Computed values

Task: estimate the LDA + Landauer transport result for Co substituting for Al at the Σ5 (310)[001] symmetric tilt grain boundary in CsCl-type RuAl (3.55 solute atoms per nm²) (remark: the same calculation in r2SCAN missed its lab check on pure metals' clean boundaries; what a magnetic solute adds depends strongly on the functional; may not be converged).
Answer: specific resistance of one spin channel alone (spin up) 4.49 fΩ m² and specific resistance of one spin channel alone (spin down) 4.69 fΩ m²

Task: estimate the rev-vdW-DF2 result for the reaction CH3NHC* → CH2NHC* + H* on Ni(111).
Answer: C-H distance in the transition state (breaking bond) 1.62 Å, magnitude of the transition state's imaginary frequency (rigid slab) 870 cm-1, net Bader charge on the adsorbate in the transition state -0.37 e and zero-point correction to the forward barrier -0.18 eV

Task: estimate the r2SCAN + Boltzmann transport with a constant mean free path result for Li2AuSb in F-43m (crystal structure from r2SCAN) (remark: this method missed its lab check; the lattice has imaginary phonons at 295 K in one or more functionals; the bands' parts of the mean Hall coefficient nearly cancel, so unequal scattering could change even its sign).
Answer: ordinary weak-field Hall coefficient at 295 K (negative if electron-like) -43.8 ×10⁻¹⁰ m³/C

Task: estimate the r2SCAN meta-GGA result for Pca2₁ Hf0.5Zr0.5O2 with 3.12% Ta on cation sites and 1.56% N on anion sites (mechanically free, single Zr16Hf15TaO63N SQS, monodomain, long axis as 1, polarization as 3, sign of P taken from the fluorite reference) (remark: not checked against measurements).
Answer: piezoelectric constant d33 -1.5 pm/V, piezoelectric constant d31 -4.3 pm/V, piezoelectric constant d32 -2.3 pm/V, piezoelectric constant d15 -3.9 pm/V, piezoelectric constant d24 7.8 pm/V and piezoelectric constant d33,f of a clamped film (along c) -3.40 pm/V